Computed values

m-phase Hf₀.₅Zr₀.₅O₂ (P21/c) with a silicon content of 6.25% of all cations, coherent with the (001) plane of the polar phase at -2% biaxial strain, in its own most stable orientation, one SQS supercell (Hf₁₅Zr₁₅Si₂O₆₄) by PBEsol (remark: not checked against measurements; the monoclinic phase is strongly distorted) -> mean static permittivity (at fixed strain) 19.6, static permittivity normal to the film (at fixed strain, with its long axis along the film's normal and its twofold axis in the film's plane) 17.8, mean optical permittivity 5.04, lowest principal static permittivity (at fixed strain) 17.0, middle principal static permittivity (at fixed strain) 18.5, highest principal static permittivity (at fixed strain) 23.2
P42/nmc-phase Hf₀.₅Zr₀.₅O₂ whose cation sites are 3.12% Sr and whose O sites are 1.56% vacant, the vacancies compensating the dopant, coherent with the (111) plane of the polar phase at -3% biaxial strain, in its own most stable orientation, one SQS supercell (Zr₁₆Hf₁₅SrO₆₃) by r²SCAN+rVV10 (remark: this method missed its lab check; the tetragonal cell is distorted, and is tetragonal only on average) -> mean static permittivity (at fixed strain) 23.4, static permittivity normal to the film (at fixed strain, with its fourfold axis at about 55° to the film's normal) 21.8, lowest principal static permittivity (at fixed strain) 17.8, middle principal static permittivity (at fixed strain) 25.0, highest principal static permittivity (at fixed strain) 27.5
P42/nmc-phase Hf₀.₅Zr₀.₅O₂ whose cation sites are 6.25% Sc and whose O sites are 1.56% vacant, the vacancies compensating the dopant, coherent with the (111) plane of the polar phase at -1% biaxial strain, in its own most stable orientation, one SQS supercell (Hf₁₅Zr₁₅Sc₂O₆₃) by r²SCAN+rVV10 (remark: this method missed its lab check) -> mean static permittivity (at fixed strain) 44.4, static permittivity normal to the film (at fixed strain, with its fourfold axis at about 55° to the film's normal) 54.5, lowest principal static permittivity (at fixed strain) 19.6, middle principal static permittivity (at fixed strain) 45.2, highest principal static permittivity (at fixed strain) 68.3
monoclinic (P21/c) ZrO2 with Sn on 25% of the cation sites, stress-free, one quasi-random Zr24Sn8O64 cell by r²SCAN+rVV10 -> mean static permittivity (at fixed strain) 19.9, lowest principal static permittivity (at fixed strain) 15.4, middle principal static permittivity (at fixed strain) 19.9, highest principal static permittivity (at fixed strain) 24.4
monoclinic (P21/c) ZrO2 with Ce on 12.5% of the cation sites, clamped to the polar phase's (001) plane at 0% biaxial strain, in its own lowest orientation, one quasi-random Zr28Ce4O64 cell by r2SCAN (remark: not checked against measurements) -> mean static permittivity (at fixed strain) 21.9, static permittivity normal to the film (at fixed strain, with its long axis along the film's normal and its twofold axis in the film's plane) 18.7, mean optical permittivity 5.10, lowest principal static permittivity (at fixed strain) 18.4, middle principal static permittivity (at fixed strain) 23.4, highest principal static permittivity (at fixed strain) 24.0
Pca2₁ ZrO₂ with Ba on 3.12% and Nb on 6.25% of the cation sites, unstressed, disorder represented by a single Zr₂₉Nb₂BaO₆₄ quasirandom cell by r2SCAN -> mean static permittivity (at fixed strain) 28.6, static permittivity along the long axis a (at fixed strain) 23.8, static permittivity along b (at fixed strain) 31.8, static permittivity along the polar axis c (at fixed strain) 30.2
P42/nmc-phase ZrO₂ whose cation sites are 3.12% Mg and whose O sites are 1.56% vacant, the vacancies compensating the dopant, coherent with the (001) plane of the polar phase at -1% biaxial strain, in its own most stable orientation, one SQS supercell (Zr₃₁MgO₆₃) by r2SCAN (remark: the same calculation in r2SCAN+rVV10 missed its lab check) -> mean static permittivity (at fixed strain) 49.4, static permittivity normal to the film (at fixed strain, with its fourfold axis in the film's plane) 68.0, lowest principal static permittivity (at fixed strain) 18.8, middle principal static permittivity (at fixed strain) 59.6, highest principal static permittivity (at fixed strain) 69.7
monoclinic P21/c phase of HfO₂ with 6.25% of its cations replaced by Y, one adjacent cation plane after another along the c axis of the polar phase, and 1.56% of its O atoms removed for charge neutrality, fully relaxed Hf₃₀Y₂O₆₃ supercell by r2SCAN -> mean static permittivity (at fixed strain) 17.4, lowest principal static permittivity (at fixed strain) 14.7, middle principal static permittivity (at fixed strain) 17.9, highest principal static permittivity (at fixed strain) 19.6
P42/nmc-phase Hf₀.₅Zr₀.₅O₂ whose cation sites are 12.5% Cr and whose O sites are 3.12% vacant, the vacancies compensating the dopant, unstressed, disorder represented by a single Hf₁₄Zr₁₄Cr₄O₆₂ quasirandom cell by r²SCAN+rVV10 (remark: this method missed its lab check; the tetragonal cell is distorted, and is tetragonal only on average) -> mean static permittivity (at fixed strain) 29.8, lowest principal static permittivity (at fixed strain) 21.6, middle principal static permittivity (at fixed strain) 33.6, highest principal static permittivity (at fixed strain) 34.2
P42/nmc-phase ZrO₂ whose cation sites are 6.25% Ga and whose O sites are 1.56% vacant, the vacancies compensating the dopant, coherent with the (111) plane of the polar phase at -2% biaxial strain, in its own most stable orientation, one SQS supercell (Zr₃₀Ga₂O₆₃) by r²SCAN+rVV10 (remark: this method missed its lab check) -> mean static permittivity (at fixed strain) 44.1, static permittivity normal to the film (at fixed strain, with its fourfold axis at about 55° to the film's normal) 59.9, lowest principal static permittivity (at fixed strain) 18.9, middle principal static permittivity (at fixed strain) 36.3, highest principal static permittivity (at fixed strain) 77.0
monoclinic (P21/c) ZrO2 with La on 12.5% of the cation sites, Ce on 6.25% of the cation sites and compensating vacancies on 3.12% of the O sites, stress-free, one quasi-random Zr26La4Ce2O62 cell by LDA -> mean static permittivity (at fixed strain) 21.4, lowest principal static permittivity (at fixed strain) 18.7, middle principal static permittivity (at fixed strain) 21.6, highest principal static permittivity (at fixed strain) 23.8
Ge-substituted rutile TiO₂ (1 Ge_Ti per 16-f.u. cell), stress-free, space group Fmmm, the ideal rutile cell's axes a ≤ b, single domain at 0 K and fixed strain by LDA (remark: the same calculation in r2SCAN+rVV10 missed its lab check; functionals disagree over twofold along one direction; undoped rutile TiO2 comes out much too soft) -> mean static permittivity 176, static permittivity along a 146, static permittivity along b 146, static permittivity along c 236